{"compound": "intermetallic Ta4V3", "space_group": "P6/mmm", "system": "neutral vacancy on the vanadium sublattice (v_V), 28-atom cell, V-rich", "method": "vdW-DF3-opt2", "remark": "doubtful: it includes the strain energy of another functional's geometry", "formation energy [eV]": 2.81}
{"compound": "Ta6WC7", "space_group": "C2/m", "system": "neutral W-on-Ta antisite (site 1 of 3), 56-atom cell, from the pure elements", "method": "MACE-MPA-0 (machine-learned potential)", "formation energy [eV]": 1.64}
{"compound": "calcium copper zinc silicide (Ca2Cu4ZnSi3)", "space_group": "P-4m2", "system": "neutral vacancy on the Si sublattice (VSi) (4-fold site), 30-atom cell, from the pure elements", "method": "LDA", "remark": "doubtful: it includes the strain energy of another functional's geometry", "formation energy [eV]": 2.50}
{"compound": "tantalum niobium titanium carbide (Ta3Nb2TiC6)", "space_group": "P-1", "system": "neutral Ti antisite on the Ta site (TiTa) (site 2 of 2), 24-atom cell, from the pure elements", "method": "PBEsol", "formation energy [eV]": -0.58}
{"compound": "SnGe2Si7", "space_group": "P1", "system": "neutral Si vacancy (site 2 of 7), 30-atom cell, from the pure elements", "method": "MS0", "remark": "doubtful: it includes the strain energy of another functional's geometry", "formation energy [eV]": 2.55}
{"compound": "Cu2Se2SnTe2Zn", "space_group": "Fmm2", "system": "neutral Zn antisite on the Cu site (ZnCu), 32-atom cell, from the pure elements", "method": "LDA", "remark": "doubtful: it includes the strain energy of another functional's geometry", "formation energy [eV]": -0.47}
{"compound": "magnesium lanthanum rhodium germanide (MgLa2Rh3Ge4)", "space_group": "P-4m2", "system": "neutral vacancy on the Rh sublattice (VRh) (5-fold site), 30-atom cell, from the pure elements", "method": "optB88-vdW", "remark": "doubtful: it includes the strain energy of another functional's geometry", "formation energy [eV]": 1.23}
{"compound": "intermetallic MgSc2Al9", "space_group": "P4/mmm", "system": "neutral Al antisite on the Mg site (AlMg), 48-atom cell, from the pure elements", "method": "PBEsol", "formation energy [eV]": 0.23}
{"compound": "cesium rhodium selenide (CsRhSe2)", "space_group": "R3m", "system": "neutral vacancy on the Se sublattice (VSe) (site 1 of 2), 28-atom cell, from the pure elements", "method": "LDA", "remark": "doubtful: it includes the strain energy of another functional's geometry", "formation energy [eV]": 2.97}
{"compound": "titanium boride (Ti2B3)", "space_group": "Cmcm", "system": "neutral interstitial B (B_i), 50-atom cell, B-rich", "method": "PBEsol", "formation energy [eV]": 2.66}
{"compound": "BaAu2GaAl", "space_group": "I-4m2", "system": "neutral H interstitial, 25-atom cell, from the pure elements", "method": "WC", "remark": "doubtful: it includes the strain energy of another functional's geometry", "formation energy [eV]": -0.45}
{"compound": "rhodium platinum germanide (RhPtGe)", "space_group": "F-43m", "system": "neutral Rh antisite on the Ge site (RhGe), 24-atom cell, from the pure elements", "method": "r²SCAN", "formation energy [eV]": 3.60}
{"compound": "vanadium chromium germanide (V6CrGe)", "space_group": "Pm-3", "system": "neutral H in an interstitial position (H_i), 32-atom cell, from the pure elements", "method": "PBEsol", "formation energy [eV]": -0.31}
{"compound": "InGa3Al3Sb7", "space_group": "Imm2", "system": "neutral Ga vacancy (site 3 of 3), 28-atom cell, from the pure elements", "method": "r²SCAN", "formation energy [eV]": 2.85}
{"compound": "plutonium ditelluride", "space_group": "P4/nmm", "system": "neutral vacancy on the Pu sublattice (VPu), 24-atom cell, Te-rich", "method": "SevenNet-0 (machine-learned potential)", "formation energy [eV]": 0.22}
{"compound": "intermetallic NiAg5Cu6Sn4", "space_group": "Pm", "system": "neutral vacancy on the Sn sublattice (VSn) (next to 8 Ag and 4 Cu), 32-atom cell, from the pure elements", "method": "LDA", "remark": "doubtful: it includes the strain energy of another functional's geometry", "formation energy [eV]": 1.28}
{"compound": "sodium barium ruthenium oxide (NaBa3Ru2O9)", "space_group": "P-3m1", "system": "neutral C in an interstitial position (C_i), 30-atom cell, from the pure elements", "method": "LDA", "remark": "doubtful: it includes the strain energy of another functional's geometry", "formation energy [eV]": 0.90}
{"compound": "PbCd7S8", "space_group": "Amm2", "system": "neutral Cd vacancy (site 3 of 4), 32-atom cell, from the pure elements", "method": "SCAN+rVV10", "remark": "doubtful: it includes the strain energy of another functional's geometry", "formation energy [eV]": 2.92}
{"compound": "Sr3TaTi2O9", "space_group": "P-3m1", "system": "neutral Sr vacancy (site 1 of 2), 30-atom cell, from the pure elements", "method": "SOGGA", "remark": "doubtful: it includes the strain energy of another functional's geometry", "formation energy [eV]": 3.89}
{"compound": "zinc monoxide", "space_group": "P3m1", "system": "neutral vacancy on the O sublattice (VO) (site 1 of 6), 36-atom cell, O-rich", "method": "HSE06", "remark": "doubtful: it includes the strain energy of another functional's geometry", "formation energy [eV]": 3.96}
{"compound": "AgCuGeHgTe4", "space_group": "I-4", "system": "neutral Ge antisite on the Ag site (GeAg), 32-atom cell, from the pure elements", "method": "LDA", "remark": "doubtful: it includes the strain energy of another functional's geometry", "formation energy [eV]": 0.94}
{"compound": "intermetallic CoPdAu2In", "space_group": "P3m1", "system": "neutral vacancy on the In sublattice (VIn), 30-atom cell, from the pure elements", "method": "vdW-DF-C09", "remark": "doubtful: it includes the strain energy of another functional's geometry", "formation energy [eV]": 2.68}
{"compound": "Hg4S3Se", "space_group": "P3m1", "system": "neutral Hg interstitial, 48-atom cell, from the pure elements", "method": "LDA", "remark": "doubtful: it includes the strain energy of another functional's geometry", "formation energy [eV]": 1.18}
{"compound": "AlCo2GaNi2Ti2", "space_group": "P-4m2", "system": "neutral Co antisite on the Ga site (CoGa), 32-atom cell, from the pure elements", "method": "r²SCAN", "formation energy [eV]": 1.55}